According to PBEsol on rescaled r2SCAN geometries, Cl at a vacancy trap on the Al sublattice of Mo3Al (Pm-3n) (Cl next to 11 Mo) (remark: not checked against measurements) has a binding energy of interstitial Cl to the vacancy (positive if they attract, without zero-point energy) of 5.61 eV and a binding energy of interstitial Cl to the vacancy (positive if they attract, with zero-point energy from r2SCAN) of 5.65 eV.
At the PBEsol ΔSCF on r2SCAN+rVV10 geometries level, a C atom (bonded to 3 H and C; C-C 1.53 Å; one of 2 alike) of intact adsorbed Hf(NEtMe)4 on amorphous SiO2 with 4.1 OH per nm² (coverage 0.69 per nm²) (remark: not checked against measurements; one small patch, and a learned potential made the glass; the surface is metastable, as it has a lower form; at best metastable, as a reacted form is lower) shows a core-level C 1s binding-energy shift (relative to C bonded to 3 H and C in gaseous Hf(NEtMe)4) of 0.28 eV.
According to hybrid DFT (HSE06), substitutional titanium (TiC) in diamond (C) (in its lowest form at each charge) has a lowest principal value of the elastic dipole (positive if it expands the crystal) (charge 0) of 11.8 eV, a middle principal value of the elastic dipole (positive if it expands the crystal) (charge 0) of 43.0 eV and a highest principal value of the elastic dipole (positive if it expands the crystal) (charge 0) of 43.0 eV.
According to DFT (r2SCAN), lanthanum-site manganese (MnLa) in hexagonal La2O3 (net spin 3 μB at charge +1 and 4 μB at charge 0, in a metastable form at charge +1) (remark: one charge is never the lowest (negative U); may be a broken-symmetry spin state; one vibration describes it poorly; the host also self-traps holes; from an extrapolated curve; such barriers missed their lab check, and real ones can be far lower) has a classical capture barrier from the configuration-coordinate curves (hole capture at charge 0) of 0.14 eV and a Marcus capture barrier (hole capture at charge 0) of 0.09 eV.
According to rev-vdW-DF2 with HSE06 band edges, germanium-site yttrium (YGe) in alpha-GeTe (R3m) (with the pure elements as reservoirs) (remark: not checked against measurements) has a formation energy with Fermi level in mid gap of -2.43 eV and a most stable charge with Fermi level in mid gap of 1 e.
At the rev-vdW-DF2 level, a pseudomorphic Al film on V(100) (remark: the same calculation in r2SCAN+rVV10 missed its lab check on wetting) shows an energy per atom to add monolayer 1 from the unstrained bulk metal (negative if it wets) of -1.11 eV, an energy per atom to add monolayer 2 from the unstrained bulk metal of 0.11 eV, an energy per atom to add monolayer 3 from the unstrained bulk metal of 0.02 eV, a change in surface energy from the first monolayer, against the bulk metal of -2.01 J/m², a binding energy per atom of the first monolayer against free atoms (positive if bound) of 4.46 eV and an energy per atom to bury the first monolayer under the substrate's top layer of 1.20 eV.
According to LAK on r2SCAN geometries, Si3Ge (P-4m2) doped with bismuth to 7.5×10²⁰ cm⁻³ (6.25% of the germanium sites) (ordered alloy, periodic array of neutral dopants, at the undoped r2SCAN lattice, no spin-orbit coupling) (remark: the same calculation in HSE06 missed its lab check; the sampled k-points may miss some valleys) has an optical effective mass (undoped host with as many electrons in jellium) of 0.456 m_e and a unscreened plasma energy (undoped host with as many electrons in jellium) of 1.51 eV.
At the rev-vdW-DF2 level, the reaction TaHCp2* → TaH(Cp)* + (Cp)* on Si-terminated TaSi2(10-12) (remark: this method missed its lab check; the barrier may be far too high, as the path may not begin at the reactant's lowest pose) shows an activation barrier from the adsorbed reactant of 0.97 eV.